First-principles data

Formula  Symmetry  Case  Method  Remark  Result
Σ5 (210)[001] symmetric tilt grain boundary in L12 Al3Sc  -  -  r2SCAN  -  radius of the largest interstitial hole, to the nearest nucleus 2.34 Å
TaBr* + NH$_{2}$* formation from Ta(NH$_{2}$)Br* on the (10-11) plane of ε-TaN with a terminating N layer  -  -  RPBE//rev-vdW-DF2  -  activation barrier from the adsorbed reactant 0.67 eV
Si$_{3}$N$_{4}$/GaN (polar faces)  -  model's 73 Ga atoms bonded to four N in the GaN in a stack  PBEsol on HSE06 geometries  atoms' shifts narrowly missed their lab check; one small model of the interface  mean initial-state Ga 2p binding-energy shift (relative to the mean line inside the GaN) 0.04 eV; lowest initial-state Ga 2p binding-energy shift (relative to the mean line inside the GaN) -0.21 eV; highest initial-state Ga 2p binding-energy shift (relative to the mean line inside the GaN) 0.67 eV
non-crystalline In–Ga–Zn oxide with [In]:[Ga]:[Zn] = 5:1:3  -  O atom (bonded to 4 In at 2.15 to 2.28 Å), quenched, defect-free, sample ID 3  r2SCAN with semicore states  such values missed their lab check; a learned potential made the glass  quadrupole coupling C_Q of ¹⁷O 0.86 MHz
amorphous SiO$_{2}$ with 4.1 OH groups per square nanometer  -  reaction O-SiH2(NEt2)* → O-SiH3* + EtN=CHMe (β-hydride elimination; following O-H* + SiH2(NEt2)2 → O-SiH2(NEt2)* + HNEt2; the grafted Si is bonded to one O of the surface), A = 1.45 nm² per surface cell  transition-state theory on HSE06-D3(BJ)//r2SCAN+rVV10  not checked against measurements; one patch of a glass that a learned potential made  log10 of the rate constant of crossing the barrier in s⁻¹ (100 °C) -23.1; log10 of the rate constant of crossing the barrier in s⁻¹ (200 °C) -15.5; log10 of the rate constant of crossing the barrier in s⁻¹ (300 °C) -10.6; log10 of the rate constant of crossing the barrier in s⁻¹ (400 °C) -7.1
InGaZnO$_{4}$ (amorphous, low density, 5.53 g/cm³)  -  O atom (neighbours Ga at 1.81 Å (which has 3 O), In at 2.16 Å (5 O), In at 2.18 Å (6 O); 3.17 Å from the defect) at an O vacancy (charge +1; the missing O was bonded to 3 In and 1 Ga; nearest metals In at 1.8 Å, Ga at 2.0 Å, In at 2.5 Å, In at 2.6 Å and Zn at 3.2 Å)  r2SCAN  a learned potential made the glass; this form is never the stable one in HSE06  net s spin on the atom (in its PAW sphere) 0.004 electrons; net p spin on the atom (in its PAW sphere) 0.057 electrons
pristine Cu(111)  -  Si atom (bonded to 3 H, and to 2 Cu of the surface) of intact adsorbed Si2H6, θ = 1.14 nm⁻²  r2SCAN ΔSCF on r2SCAN+rVV10 geometries  its lab check passed, but had no case like this; partly dissociated, with a bond stretched by over 18%; at best metastable, as a reacted form is lower  core-level Si 2p3/2 binding energy (from the Fermi level, calibrated to one measured line) 99.80 eV
diamond cubic Si  -  substitutional As dopant next to a substitutional In dopant, charge-state-specific ground-state geometry  r2SCAN  -  lowest principal value of the elastic dipole (positive if it expands the crystal) (charge 0) 7.8 eV; middle principal value of the elastic dipole (positive if it expands the crystal) (charge 0) 8.4 eV; highest principal value of the elastic dipole (positive if it expands the crystal) (charge 0) 8.4 eV
Al$_{3}$Ti  I4/mmm  Co dissolved, rich limits from the elemental reference phases or the onset of spontaneous vacancy formation, neglecting secondary compound phases  r2SCAN  this method missed its lab check; this route is in doubt  equilibrium activation energy of diffusion by Al vacancies, from its most stable site (Ti-rich) 2.98 eV; equilibrium activation energy of diffusion by Al vacancies, from its most stable site (Al-rich) 4.73 eV
CHF3 adsorbed on bare Ir(111)  -  coverage 0.98 per nm², intact  r2SCAN+rVV10  -  deformation energy of the surface 0.00 eV; deformation energy of the adsorbate 0.00 eV; interaction energy of the deformed adsorbate and surface -0.28 eV; nonlocal dispersion term of the adsorption energy -0.20 eV; zero-point energy change on adsorption 0.01 eV; highest harmonic wavenumber of the adsorbate 3060 cm-1
decomposition of adsorbed cyclo[CH$_{2}$CH$_{2}$CH$_{2}$CH$_{2}$CH$_{2}$] to adsorbed cyclo[CH$_{2}$CH$_{2}$CH$_{2}$CH$_{2}$CH] and adsorbed H on Si-terminated IrSi(011) (cell axes b < a < c)  -  -  r2SCAN+rVV10//rev-vdW-DF2  not checked against measurements  reaction energy (each species adsorbed separately) -0.70 eV
hexagonal GaN  -  migration of the $\mathrm{Fe_{Ga}}$–$\mathrm{Vac_{Ga}}$ pair, path: the lowest for long-range travel within one plane, charge -3  r2SCAN  a rival form or path lies close; the supercell may bias an open shell's anisotropy; not checked against measurements  migration barrier at a hydrostatic volume change of -1.5% 1.993 eV; migration barrier at a hydrostatic volume change of +1.5% 2.096 eV; migration barrier at -2% biaxial strain in the (001) plane 1.818 eV; migration barrier at +2% biaxial strain in the (001) plane 2.247 eV; migration barrier at -1% strain under uniaxial stress along [100] in the most favourable orientation 1.923 eV; migration barrier at +1% strain under uniaxial stress along [100] in the most favourable orientation 2.037 eV